Calculated properties

Compound; Space group; System; Theory; Remark; Result
4H-silicon carbide; -; Ga-on-Si substitution complexed with H in an interstitial position, on the quasi-cubic site of Si, net spin 1 μB at charge -1 and 0 μB at charge -2; r2SCAN + one-dimensional multiphonon theory with HSE06 coupling; "one charge is never the lowest (negative U); the pair isn't bound at some charges; such values missed their lab check badly, and real capture can be far faster"; direct NMP electron capture cross section, 300 K, charge state -1 4.6e-18 cm²
monoclinic hafnium oxide; P2₁/c, no. 14; W-on-Hf substitution complexed with H in an interstitial position, net spin 2 μB at charge -1 and 1 μB at charge -2, in a metastable form at charge -1; HISS + one-dimensional multiphonon theory with HSE06 coupling; such values missed their lab check badly, and real capture can be far faster; direct NMP electron capture cross section, 300 K, charge state -1 3.2e-18 cm²
rutile titanium dioxide; P4₂/mnm, no. 136; Pd-on-Ti substitution, net spin 0 μB at charge 0 and 1 μB at charge -1; HISS + one-dimensional multiphonon theory with HSE06 coupling; "depends on the cell's size; such values missed their lab check badly, and real capture can be far faster"; direct NMP electron capture cross section, 300 K, charge state 0 8e-18 cm²
cubic yttrium oxide; Ia-3, no. 206; Co-on-Y substitution, on the Y site with 6 O neighbours at a mean 2.28 Å, net spin 3 μB at charge +1 and 4 μB at charge 0, in a metastable form at charge +1; DD-r2SCAN + one-dimensional multiphonon theory with HSE06 coupling; "the same atoms are lower as another defect; the host also self-traps holes; from an extrapolated curve; near or past the s-wave limit, so it only shows fast capture; such values missed their lab check badly, and real capture can be far faster"; direct NMP hole capture cross section, 300 K, charge state 0 1.5e-14 cm²
monoclinic gallium oxide; -; Ca-on-Ga substitution, on the Ga site with 6 O neighbours at a mean 2.00 Å, net spin 2 μB at charge +1 and 1 μB at charge 0, in a metastable form at charge 0; HISS + one-dimensional multiphonon theory with HSE06 coupling; "the host also self-traps holes; near or past the s-wave limit, so it only shows fast capture; such values missed their lab check badly, and real capture can be far faster"; direct NMP hole capture cross section, 300 K, charge state 0 1.1e-14 cm²
indium phosphide; -; Ag-on-In substitution, net spin 2 μB at charge 0 and 1 μB at charge -1; DD-r2SCAN + one-dimensional multiphonon theory with HSE06 coupling; "from an extrapolated curve; other routes probably dominate; such values missed their lab check badly, and real capture can be far faster"; direct NMP hole capture cross section, 300 K, charge state -1 3.2e-16 cm²
beta-silicon nitride; -; Ge-on-Si substitution complexed with a Hf-on-Si substitution, net spin 1 μB at charge -1 and 0 μB at charge -2, in a metastable form at charge -2; r2SCAN + one-dimensional multiphonon theory with HSE06 coupling; "one charge is never the lowest (negative U); such values missed their lab check badly, and real capture can be far faster"; direct NMP electron capture cross section, 300 K, charge state -1 1.9e-18 cm²
cubic boron arsenide; F-43m, no. 216; Mn-on-B substitution, net spin 3 μB at charge +1 and 4 μB at charge 0; DD-r2SCAN + one-dimensional multiphonon theory with HSE06 coupling; "may be a broken-symmetry spin state; from an extrapolated curve; such values missed their lab check badly, and real capture can be far faster"; direct NMP hole capture cross section, 300 K, charge state 0 3e-14 cm²
aluminum nitride; -; Na-on-Al substitution, net spin 2 μB at charge 0 and 1 μB at charge -1, in a metastable form at charge -1; DD-r2SCAN + one-dimensional multiphonon theory with HSE06 coupling; "from an extrapolated curve; other routes probably dominate; such values missed their lab check badly, and real capture can be far faster"; direct NMP hole capture cross section, 300 K, charge state -1 5.4e-19 cm²
bixbyite indium oxide; -; Re-on-In substitution, on the In site with 6 O neighbours at a mean 2.18 Å, net spin 2 μB at charge +2 and 3 μB at charge +1, in a metastable form at charge +2; HISS + one-dimensional multiphonon theory with HSE06 coupling; "the host also self-traps holes; from an extrapolated curve; the repulsion is overstated; depends on where the coupling is taken; such values missed their lab check badly, and real capture can be far faster"; direct NMP hole capture cross section, 300 K, charge state +1 7.6e-24 cm²